Calculated properties

Task: estimate the PBEsol + harmonic transition-state theory on rescaled r2SCAN geometries and vibrations result for an additional C atom in a-Ta4N (average over structural realizations, tunnelling omitted) (remark: not checked against measurements; a cell of the glass isn't fully settled; the settled glass's own saddles weren't calculated, which makes the barrier unsure; a most stable site has a host atom moved to another place, and a lower one may have been missed; the glass itself settled at a site, which makes this unsure; for H in metallic glasses such barriers are mostly above the measured ones; a learned potential made the glass; may be off by several orders of magnitude).
Answer: log10 of the diffusivity in m²/s (25 °C) -48.8, log10 of the diffusivity in m²/s (100 °C) -40.3 and log10 of the diffusivity in m²/s (400 °C) -25.2

Q: What does PBEsol on HSE06 geometries give for a complex of O-site C and Zr-site Y in monoclinic ZrO2 (space group P21/c) (charge +2, spin 1/2, on the O site with 3 Zr at a mean 2.09 Å, about C1 symmetry, nucleus: Zr with 7 O at 2.10 to 2.23 Å, 2.93 Å from the atom with the most spin) (remark: the isotropic part is numerically unsure by about 3 MHz; the isotropic part lacks core polarization)?
A: The isotropic ⁹¹Zr hyperfine coupling a is -10.9 MHz.